First-principles data

compound & symmetry & case & method & result & experiment \\
\hline
Na$_2$CuAlAs$_2$ & Ibam & - & r2SCAN meta-GGA & calculated energy gap 1.16 eV & - \\
Rb$_2$MnCr$_2$Te$_5$ & P3m1 & - & r2SCAN+rVV10 & density 5.23 g/cm3; formation energy with respect to competing phases 52 meV atom⁻¹; cohesive energy 3.25 eV atom⁻¹ & - \\
CsPSO6 & P21 & - & r2SCAN+rVV10 & net spin moment 0.00 Bohr magnetons per atom & - \\
BiFeF6 & R-3 & - & r2SCAN+U & largest atomic magnetic moment 4.10 μ_B; spontaneous magnetization 0.00 T; E(lowest non-FM order) − E(FM) -6 meV per magnetic atom & - \\
F₆InRb₂Sc & No. 225 & - & r2SCAN meta-GGA & net spin moment 0.00 Bohr magnetons per atom & - \\
Li6PdSn & Fm-3m & - & r2SCAN meta-GGA & enthalpy of formation -0.26 eV atom⁻¹ & - \\
Li2CoSiO4 & I-4 & double counting: following, kelvin: 600 & PBEsol+DMFT at 600 K & DMFT magnetic-ion character of the band-edge states (lesser of the two edge values, 0 if there is no gap or a broad band defines it) 75 %; DMFT lasting moment m averaged over the Co sites 2.9 μ_B & - \\
cesium cadmium fluoride & Pm-3m & - & HSEsol & calculated minimum vertical gap between the valence and conduction bands 6.70 eV; density 5.74 g/cm3; formation energy with respect to competing phases -16 meV atom⁻¹ & density 5.639 g/cm³ (perovskite (cubic), 298 K, X-ray) \\